Computed values

* amorphous In-Zn oxide (In:Zn = 1:1), O atom (bonded to 2 In and 2 Zn; 3.05 Å from the defect) at an O vacancy holding one H (charge +1; as H on metal; the missing O was bonded to 1 In and 2 Zn; nearest metals Zn at 1.8 Å, In at 2.1 Å, Zn at 2.4 Å, Zn at 3.4 Å and Zn at 3.5 Å): r²SCAN (remark: not checked against measurements; a learned potential made the glass; the structure isn't a minimum in HSE06; without the cell's charged background, about 0.2 eV higher per unit of positive charge; with the core hole its sign may differ) initial-state O 1s core-level binding energy shift relative to the O average in the defect-free film 0.05 eV, initial-state O 1s core-level shift (CLS) from the same atom's binding energy in the pristine structure -0.01 eV
* amorphous 4:1:1 indium-gallium-zinc oxide, In atom (bonded to 6 O; 2.71 Å from the defect) at an O vacancy holding two H (charge +2; as one H on metal and a hydroxyl; the missing O was bonded to 3 In and 1 Zn; nearest metals In at 2.1 Å, In at 2.3 Å, Zn at 2.3 Å, In at 2.6 Å and Ga at 3.3 Å): HSE06 on r2SCAN geometries (remark: such values missed their lab check, which had only other elements; a learned potential made the glass) ¹¹⁵In C_Q -154 MHz
* aqueous-phase oxidation of Ge(SiH3)(OH)F-SiH3 (a cluster representing SiGe) at the Ge-Si bond by the HO2⁻ ion, with 3 extra water molecules treated explicitly, 1 mol L⁻¹ etchant, oxidation via a multistep mechanism: r2SCAN-D4/SMD//B3LYP-D4 (remark: this method missed its lab check; the change with temperature is unreliable; ωB97M-V's barriers for Ge and SiGe are far above those from measured etch rates) per-bond log10 TST rate (rate in s⁻¹) for 1 M etchant at T = 80 °C 9.7
* diamond-cubic germanium [Fd-3m, cubic], B_Ge–S_Ge, at the measured lattice, charge 0, spin 1/2, about Cs symmetry, nucleus: S with 1 B at 2.01 Å and 2 Ge at 2.46 Å, part of the defect, 2.96 Å from the atom with the most spin: PBEsol on HSE06 geometries (remark: the isotropic part lacks core polarization) isotropic ³³S hyperfine constant 161 MHz, anisotropic ³³S hyperfine parameter b (A∥ = a + 2b) 5.89 MHz
* amorphous In-Ga oxide (In:Ga = 1:5), O atom (bonded to 3 Ga; to 2 Ga without the defect; 3.96 Å from the defect) at an O vacancy holding one H (charge +1; as H on metal; the missing O was bonded to 3 Ga; nearest metals Ga at 1.8 Å, Ga at 2.0 Å, Ga at 2.1 Å, Ga at 3.1 Å and Ga at 3.6 Å): HSE06 on r2SCAN geometries (remark: such values missed their lab check; a learned potential made the glass) ¹⁷O C_Q 6.27 MHz
* β-Si3N4(0001) with 6.0 NH2 and 6.0 NH per nm², then modified (NH2 replaced by Cl: 0.7 per nm²), recoil ejection of SiCl from the surface, T = 0 K, supercell area 1.50 nm², outward normal recoil of the whole SiCl species, with its Si atom 2.30 Å deeper than the topmost atom and 3 Si–N bonds to the surface: r2SCAN molecular dynamics (remark: not checked against measurements) estimated asymptotic outward kinetic energy of Si for an initial recoil energy of 37.37 eV 1.35 eV, estimated asymptotic outward kinetic energy of Si for an initial recoil energy of 39.48 eV 3.69 eV
* rutile tin dioxide [P4_2/mnm, tetragonal], Si_Sn center, M_tot = 1 μ_B at q = +1, M_tot = 0 μ_B at q = 0: HSE06 (remark: such values missed their lab check) ħω_eff, charge state q = +1, along the +1/0 configuration coordinate 28 meV, Franck–Condon shift d_FC in charge state 0, from the geometry of charge state +1 1.32 eV, dimensionless Huang–Rhys coupling constant S for the defect relaxing in charge state 0 from its charge +1 geometry 37, ħω_eff, charge state q = 0, along the +1/0 configuration coordinate 31 meV, full width at half maximum of the emission band at 0 K for electron capture at charge +1 0.53 eV
* breaking of the W–O bond in the WO3 model compound WO2(OH)-OWO2OH by ethanoic acid under aqueous conditions, 3 extra explicit H2O, [etchant] = 1 M, incoming ligand coordinates to the metal first: LC-ωPBE-D3(BJ)/SMD//B3LYP-D4 (remark: this method missed its lab check; the change with temperature is unreliable; the metal has fewer neighbors than in many solids, so may react far more easily than its film; the metal may hold too few waters; ωB97M-V's barriers on metals are below measured ones; forms with a further bridge, which can be much lower, were left out) per-bond log10 TST rate (rate in s⁻¹) for 1 M etchant at T = 80 °C 6.2
* baddeleyite-type hafnium oxide, In_Hf–Zr_Hf, spin-1/2 center with charge 0 and roughly C1 symmetry: r2SCAN on HSE06 geometries spin population summed over all Hf atoms -0.03 electrons, spin population summed over all In atoms 0.00 electrons, spin population summed over all O atoms 1.03 electrons, spin population summed over all Zr atoms 0.00 electrons
* the reaction SiH4* → SiH3* + H* on Mo(321) precovered with 7.2 Cl per nm², 1.11 nm² cell: rev-vdW-DF2 (remark: this method missed its lab check on clean surfaces' barriers; an adsorbed state may be short-lived; it may split as it lands) energy barrier for the surface reaction from the adsorbed initial state 0.01 eV
* wurtzite gallium nitride [P6_3mc, hexagonal], As_N–Li_Ga, charge 0, atom: As with 3 Ga at 2.34 to 2.35 Å, 1 Li at 2.39 Å and 3 N at 2.82 to 2.89 Å, part of the defect: r²SCAN (remark: HSE06 may give another structure) As Bader charge q (ground state) -0.49 e
* gaseous Ru(Me-amd)2(CO), name: carbonylbis(N,N'-dimethylacetamidinato)ruthenium: G0W0@ωB97X-D3(BJ)//ωB97X-D3(BJ) (remark: not checked against measurements) electron binding energy of occupied level 25, numbered downward from the highest with degenerate levels taken together 23.6 eV, electron binding energy of occupied level 26, numbered downward from the highest with degenerate levels taken together 26.1 eV, electron binding energy of occupied level 27, numbered downward from the highest with degenerate levels taken together 28.7 eV, electron binding energy of occupied level 28, numbered downward from the highest with degenerate levels taken together 32.8 eV
* aqueous cleavage of the Si-Si bond of SiF3-SiH2CH3 (a cluster model of carbon-doped silicon) by water, associative mechanism, in pure water, 3 extra water molecules treated explicitly: LC-ωPBE-D3(BJ)/SMD//B3LYP-D4 (remark: this method missed its lab check; a lower path may exist) maximum Gibbs energy rise from the reactants or any minimum to a later transition state at 25 °C 132.6 kJ/mol, log10(k_Eyring/s⁻¹) per bond at 25 °C in pure water -10.4
* HBr adsorbed on an α-cristobalite SiO2(101) slab carrying 4.9 OCH3 per nm², non-dissociative adsorption, θ = 0.61 nm⁻²: r2SCAN+rVV10 (remark: distant slab atoms move, so it may depend on the cell's size; at best metastable, as a reacted form is lower in r2SCAN+rVV10) shortest hydrogen bond donated by the adsorbate's Br-H group, H···O distance 1.71 Å, largest-magnitude change in Br-H bond length on adsorption (signed) 0.051 Å
* SiH3N(CH3)2* on Si-terminated TaSi2(10-12) precovered by CH3O* at 7.9 nm⁻², cell cross-section 1.53 nm^2: r2SCAN+rVV10//rev-vdW-DF2 (remark: the same calculation in rev-vdW-DF2 missed its lab check on clean surfaces; the surface itself rearranges; the layer rearranges into a lower form than its reference; an adsorbed state may be short-lived; it may split as it lands; the layer has a lower arrangement that the search missed; the search may have missed a lower arrangement of the layer; may include a further rebuilding of the surface; it binds differently on the clean surface) E_ads − E_ads(clean surface), positive if weaker 1.48 eV
* hafnium nitride (HfN) [Fm-3m, cubic], substitutional Mo on the Hf site at the coherent (111) twin boundary with the mirror plane on the cation layer: RPBE on r2SCAN geometries (remark: not checked against measurements; the reference site may not be converged) segregation energy at the site closest to the fault plane (negative = bound) 0.501 eV, segregation energy at the lowest-energy site near the fault (negative = bound) 0.078 eV